InAl₃PAs₃ (Pmm2), at 8 GPa by r2SCAN+D3(BJ)-ATM → static dielectric constant 10
LaLu₃Se₄F₄ (Imm2) by r2SCAN → static dielectric constant 25
BaHfN₂ (I4̄2d) by PBEsol → static dielectric constant 16
MgCdPbZnSe₄ (I4̄) by r2SCAN → static dielectric constant 10
Ba₃Lu₂S₆ (I4/mmm) by r2SCAN+D3(BJ) → static dielectric constant 21
RbCa₂Cl₅ (Immm), at 1.5 GPa by PBEsol → static dielectric constant 8
B2 KH by r2SCAN+D4 → static dielectric constant 10
beta-Al₂TiO₅ (Cmcm) by PBEsol → static dielectric constant 14
SrCaSF₂ (P4/mmm), 2 + 2 superlattice by PBEsol → static dielectric constant 20
Mg₂BN₂I (C2/c) by PBEsol → static dielectric constant 9
ZnAlBSe₄ (I4̄), on the lattice of ZnAlBS4 by PBEsol → static dielectric constant 9
Ge4S2SeTe (Cm) by r2SCAN (remark: doubtful: it relaxed to a cell whose proportions differ from the given one's by over 8%) → static dielectric constant 33